reaction MoH2Cp2* → MoH2(cyclo[CCHCHCHCH])(Cp)* + H* on Mo(110) precovered with 4.6 NH per nm², slab cell with a surface area of 1.75 nm² by harmonic transition-state theory on rev-vdW-DF2 (remark: this method missed its lab check on clean surfaces' barriers; may be too fast, as any rise to the separated fragments isn't counted) => log10 of the forward rate constant in s⁻¹ (200 °C) 2.9, log10 of the forward rate constant in s⁻¹ (300 °C) 4.8, log10 of the forward rate constant in s⁻¹ (400 °C) 6.1, log10 of the reaction probability per collision from the gas (300 °C, if the layer doesn't block it) 0.0
the reaction HF* → F* + H* on Ru(0001) precovered with 9.8 O per nm², 1.02 nm² cell by harmonic transition-state theory on optB88-vdW//rev-vdW-DF2 (remark: the same calculation in rev-vdW-DF2 missed its lab check on clean surfaces' barriers) => log10 of the forward rate constant in s⁻¹ (200 °C) 3.9, log10 of the forward rate constant in s⁻¹ (300 °C) 5.5, log10 of the forward rate constant in s⁻¹ (400 °C) 6.6, log10 of the backward rate constant in s⁻¹ (300 °C, per site at unit coverages) 7.1, log10 of the reaction probability per collision from the gas (300 °C, if the layer doesn't block it) -6.1
reaction CH3C(O)NCH* + O* → CH3C(O)NC* + OH* on the Rh(111) surface by harmonic transition-state theory on r²SCAN+rVV10//rev-vdW-DF2 (remark: the same calculation in rev-vdW-DF2 missed its lab check on barriers; the slab's lower magnetic state isn't used) => log10 of the forward rate constant in s⁻¹ (200 °C, per site at unit coverages) -1.8, log10 of the forward rate constant in s⁻¹ (300 °C, per site at unit coverages) 1.0, log10 of the forward rate constant in s⁻¹ (400 °C, per site at unit coverages) 2.9, log10 of the backward rate constant in s⁻¹ (300 °C, per site at unit coverages) -1.0